First-principles data

crystal & symmetry & case & measured & theory & result \\
\hline
RhTaO$_4$ & I4$_1$md & - & - & DFT-r2SCAN & density 8.58 g/cm^3; E$_{coh}$ 6.28 eV atom⁻¹ \\
Bi$_3$TeSe$_6$ & P2$_1$/m & - & - & r2SCAN+rVV10 & density 6.72 g/cm^3; energy relative to the most stable decomposition products 69 meV atom⁻¹; E$_{coh}$ 2.90 eV atom⁻¹; DOS at E$_F$ 0.05 per eV per atom \\
Rh$_3$SnGe$_2$ & P-62m & without spin polarization & - & DFT-r2SCAN & density 9.25 g/cm^3; E$_{coh}$ 5.04 eV atom⁻¹; DOS at E$_F$ 0.335 per eV per atom \\
Ba$_3$Ag$_2$Si$_2$Te$_8$ & I-42d & - & - & r2SCAN+rVV10 & density 5.51 g/cm^3; energy relative to the most stable decomposition products 24 meV atom⁻¹; E$_{coh}$ 3.77 eV atom⁻¹ \\
Zr2Fe3Al & R-3m & - & - & revTPSS & density 7.18 g/cm^3; DOS at E$_F$ 0.68 per eV per atom \\
Ba$_2$YbAl$_2$O$_6$ & R-3m & - & - & DFT-r2SCAN & density 5.76 g/cm^3; energy relative to the most stable decomposition products 41 meV atom⁻¹; E$_{coh}$ 5.93 eV atom⁻¹ \\
ScMg$_4$Hf$_3$Ir$_8$ & Pm-3m & - & - & DFT-r2SCAN & density 14.46 g/cm^3; energy relative to the most stable decomposition products -8 meV atom⁻¹; E$_{coh}$ 6.32 eV atom⁻¹; DOS at E$_F$ 0.24 per eV per atom \\
In$_3$S$_4$ & Fd-3m & - & - & DFT-r2SCAN & density 4.65 g/cm^3; energy relative to the most stable decomposition products 74 meV atom⁻¹; E$_{coh}$ 3.39 eV atom⁻¹; DOS at E$_F$ 0.32 per eV per atom \\
CuPdSe$_2$Cl & Pnma & - & - & r2SCAN+rVV10 & density 6.08 g/cm^3; E$_{coh}$ 3.51 eV atom⁻¹ \\
MgCr$_2$O$_4$ & Fd-3m & - & density = 4.415 g/cm³ (magnesiochromite, X-ray density) & r2SCAN+U & density 4.39 g/cm^3; energy relative to the most stable decomposition products -54 meV atom⁻¹ \\
α-SnSe & - & - & density = 6.179 g/cm³ (orthorhombic, 300 K), cohesive energy = 619 kJ/mol (heats of formation) & DFT-r2SCAN & density 5.80 g/cm^3; energy relative to the most stable decomposition products -88 meV atom⁻¹; E$_{coh}$ 3.35 eV atom⁻¹ \\
MgZnO$_2$ & Pna2$_1$ & - & - & DFT-r2SCAN & density 4.28 g/cm^3; energy relative to the most stable decomposition products 52 meV atom⁻¹; E$_{coh}$ 4.47 eV atom⁻¹ \\
monoclinic LaS$_2$ & - & - & LaS2 (phase not stated): cohesive energy = 377.81 kcal/mol; LaS2 (tetragonal): density = 4.9 g/cm³ & r2SCAN+rVV10 & density 4.88 g/cm^3; energy relative to the most stable decomposition products -12 meV atom⁻¹; E$_{coh}$ 5.64 eV atom⁻¹ \\
Zr$_3$S$_4$ & Amm2 & without spin polarization & - & DFT-r2SCAN & density 4.78 g/cm^3; E$_{coh}$ 5.94 eV atom⁻¹; DOS at E$_F$ 0.352 per eV per atom \\
Bi$_3$Te$_4$ & R-3m & - & - & vdW-DF-cx & density 8.03 g/cm^3; energy relative to the most stable decomposition products 47 meV atom⁻¹; DOS at E$_F$ 0.47 per eV per atom \\
CsCrVO$_3$F$_3$ & Pnma & - & - & r2SCAN+U & density 4.39 g/cm^3; energy relative to the most stable decomposition products -10 meV atom⁻¹ \\